Calculated properties

Formula & System & Method & Remark & Binding energy (positive if bound) relative to 2 separate atoms of interstitial H 5.8 Å into the amorphous InGaZn$_4$O$_7$, Fermi level at the VBM of amorphous InGaZn$_4$O$_7$ [eV] & Interstitial-H binding energy (positive if bound) relative to 2 separate H_i 5.8 Å into amorphous InGaZn$_4$O$_7$, Fermi energy at the a-InGaZn$_4$O$_7$ gap center [eV] & Dissociation energy into 2 separate interstitial H atoms 5.8 Å into amorphous InGaZn$_4$O$_7$ (positive if bound), Fermi level at the conduction band minimum of amorphous InGaZn$_4$O$_7$ [eV] \\
\hline
an O vacancy with added 2 H near the interface of amorphous HfO2 on amorphous InGaZn4O7 & 6.7 Å into the amorphous InGaZn4O7 from interface 1 & r2SCAN & one site in one model; a lower structure may be missing; the passivant doesn't stay bonded at the defect; includes a wider rearrangement of the stack; not checked against measurements & -0.29 & -0.29 & -0.29 \\